Compound & Space group & System & Functional & Remark & Result \\
\hline
an extra Ni atom in amorphous GeSe & - & charge 0, mean over cells & r2SCAN & a learned potential made the glass & Bader charge of Ni (at the start of migration) -0.01 e; net spin moment (at the start of migration) 0.0 μB; distance from Ni to its nearest atom (at the start of migration) 2.29 Å; strain energy of the glass (at the start of migration) 1.12 eV \\
pristine (010) facet of Pnma NiSi (smallest lattice constant b) & - & surface Ni atom (bonded to 4 Si, and to 2 C of the adsorbate; 0.1 Å above the adsorbate-free surface's top heavy atom) beside intact adsorbed CoCp2, adsorbed at an areal density of 0.89/nm² & r²SCAN on r²SCAN+rVV10 geometries & the thin slab distorts; the surface is metastable, as it has a lower form; partly dissociated, with a bond stretched by over 18%; a bond of the surface opens & Bader charge of Ni (ground state) -0.37 e; Bader charge of Ni (with the core hole, counting its charge) 0.00 e \\
MoP & P-6m2 & Ni migration by the vacancy mechanism, on Mo's site, paired with a vacancy of Mo & r2SCAN & - & Bader charge of Ni (in the lowest state) 0.27 e; magnetic moment of Ni (in the lowest state) 0 μB; relaxation volume (in the lowest state) -4.3 Å³; shortest Ni-P distance (in the lowest state) 2.25 Å; shortest Ni-Mo distance (in the lowest state) 2.92 Å \\
amorphous WO$_3$ with one added Ni atom & - & net charge +2, mean of per-cell minimum-energy sites & r2SCAN & a learned potential made the glass & Bader charge of Ni 1.44 e; net spin moment 2 μB \\
clean (110) surface of NiAl & - & surface Ni atom (bonded to 6 Al and 3 Ni, and to W of the adsorbate; 0.2 Å below the adsorbate-free surface's top heavy atom) beside intact adsorbed WCl6, adsorbed at an areal density of 1.08/nm² & r²SCAN on r²SCAN+rVV10 geometries & partly dissociated, with a bond stretched by over 18%; may be in another magnetic state; at best metastable, as a reacted form is lower & Bader charge of Ni (ground state) -1.84 e; Bader charge of Ni (with the core hole, counting its charge) -1.11 e \\
hafnium carbide (HfC) & Fm$\bar{3}$m & nickel diffusing by the vacancy mechanism, substitutional on the Hf site, paired with V_Hf & r2SCAN & - & Bader charge of Ni (at the transition state) 0.34 e; magnetic moment of Ni (at the transition state) 0 μB; relaxation volume (at the transition state) 1.4 Å³; shortest Ni-C distance (at the transition state) 1.86 Å \\